Simulation summary

| Crystal | Symmetry | Theory | Result |
|---|---|---|---|
| orthorhombic AlAsO4 | Cmcm, no. 63 | r²SCAN | shortest As–O bond length 1.65 Å; shortest Al–O bond length 1.82 Å |
| triclinic C16H20CoMo6N6O22 | P-1, no. 2 | r2SCAN+rVV10 | shortest Mo–O bond length 1.70 Å; shortest Co–O bond length 1.99 Å |
| monoclinic Ca2Pd(PO4)2 | C2/m, no. 12 | r²SCAN | shortest P–O bond length 1.51 Å; shortest Pd–O bond length 2.01 Å; shortest Ca–O bond length 2.35 Å |
| monoclinic Sr5Ag2 | C2/c, no. 15 | r²SCAN | shortest Sr–Ag bond length 3.25 Å |
| KTl2Cl4 | C2/m | r2SCAN+rVV10 | shortest Tl–Cl bond length 2.60 Å; shortest K–Cl bond length 2.94 Å |
| monoclinic Sr2BiRhO6 | C2/m, no. 12 | r²SCAN | shortest Rh–O bond length 2.03 Å; shortest Bi–O bond length 2.13 Å; shortest Sr–O bond length 2.47 Å |
| orthorhombic CsPuSbO6 | Imma, no. 74 | r²SCAN | shortest Sb–O bond length 1.96 Å; shortest Pu–O bond length 2.04 Å; shortest Cs–O bond length 3.23 Å |
| Rb3PmSb2Te6 | C2/m | r2SCAN+rVV10 | shortest Sb–Te bond length 3.09 Å; shortest Pm–Te bond length 3.16 Å; shortest Rb–Te bond length 3.60 Å |